DFT results

Compound & Space group & Case & Functional & Result & experimental value \\
\hline
potassium cadmium arsenide K$_2$Cd$_3$As$_4$ & Ibam & - & r²SCAN+rVV10 & density ρ 4.94 g/cm3; decomposition energy ΔE$_d$ (compound minus competing phases) 52 meV/atom; cohesive energy (E$_{coh}$) 2.37 eV/atom; DOS at E$_F$ 0.04 per eV per atom & - \\
lanthanum technetium oxide La$_2$TcO$_5$ & C2/c & - & r²SCAN & density ρ 6.50 g/cm3; decomposition energy ΔE$_d$ (compound minus competing phases) 64 meV/atom; cohesive energy (E$_{coh}$) 6.49 eV/atom & - \\
calcium manganese boride Ca$_3$Mn$_2$B$_{10}$ & P2/m & - & r²SCAN & density ρ 3.62 g/cm3; decomposition energy ΔE$_d$ (compound minus competing phases) 134 meV/atom; cohesive energy (E$_{coh}$) 5.28 eV/atom; DOS at E$_F$ 0.24 per eV per atom & - \\
intermetallic RhPt$_4$Al$_3$ & Pbam & - & GGA-PBE & density ρ 13.68 g/cm3; decomposition energy ΔE$_d$ (compound minus competing phases) 2 meV/atom; cohesive energy (E$_{coh}$) 5.68 eV/atom; DOS at E$_F$ 0.24 per eV per atom & - \\
Pt2SeI2 & I-4m2 & - & r²SCAN+D4 & density ρ 8.50 g/cm3; decomposition energy ΔE$_d$ (compound minus competing phases) 68 meV/atom & - \\
Cs2KAuO2 & P42/mnm & - & r²SCAN+rVV10 & density ρ 5.63 g/cm3; decomposition energy ΔE$_d$ (compound minus competing phases) 39 meV/atom; cohesive energy (E$_{coh}$) 3.15 eV/atom & - \\
intermetallic Pt$_2$MnAl & P4/mmm & - & r²SCAN & density ρ 13.50 g/cm3; decomposition energy ΔE$_d$ (compound minus competing phases) 4 meV/atom; cohesive energy (E$_{coh}$) 5.48 eV/atom; DOS at E$_F$ 0.20 per eV per atom & - \\
K3BP2 & C2/c & - & r²SCAN & density ρ 1.82 g/cm3; decomposition energy ΔE$_d$ (compound minus competing phases) -103 meV/atom; cohesive energy (E$_{coh}$) 3.14 eV/atom & K3BP2 (monoclinic): density 1.802 g/cm³ (single crystal, X-ray density) \\
RbIF$_8$ & Amm2 & - & r²SCAN & density ρ 3.93 g/cm3; decomposition energy ΔE$_d$ (compound minus competing phases) -62 meV/atom; cohesive energy (E$_{coh}$) 2.69 eV/atom & - \\
Ni2PbSb & P-6m2 & - & r²SCAN & density ρ 10.37 g/cm3; decomposition energy ΔE$_d$ (compound minus competing phases) 25 meV/atom; cohesive energy (E$_{coh}$) 3.77 eV/atom; DOS at E$_F$ 0.59 per eV per atom & - \\
Be4OF6 & P6mm & - & r²SCAN+rVV10 & density ρ 2.38 g/cm3; cohesive energy (E$_{coh}$) 5.55 eV/atom & - \\
vacancy-ordered double perovskite Cs$_2$PtBr$_6$ & - & - & r²SCAN+rVV10 & density ρ 5.26 g/cm3; decomposition energy ΔE$_d$ (compound minus competing phases) -143 meV/atom; cohesive energy (E$_{coh}$) 3.08 eV/atom & - \\
thallium bismuth oxide TlBiO$_2$ & P4/nmm & - & r²SCAN+rVV10 & density ρ 9.45 g/cm3; decomposition energy ΔE$_d$ (compound minus competing phases) 96 meV/atom; cohesive energy (E$_{coh}$) 3.66 eV/atom; DOS at E$_F$ 0.10 per eV per atom & - \\
Cs$_2$CuCo(CN)$_6$ & Fm-3m & - & r²SCAN+rVV10 & density ρ 3.23 g/cm3; decomposition energy ΔE$_d$ (compound minus competing phases) 146 meV/atom; cohesive energy (E$_{coh}$) 5.42 eV/atom & - \\
potassium nickel selenide K$_2$Ni$_3$Se$_4$ & Fmmm & NSP calculation & GGA-PBE & density ρ 4.32 g/cm3; cohesive energy (E$_{coh}$) 3.58 eV/atom & - \\
cesium silver copper bromide Cs$_2$AgCuBr$_6$ & Cmmm & - & HSEsol & density ρ 4.98 g/cm3; decomposition energy ΔE$_d$ (compound minus competing phases) 29 meV/atom & - \\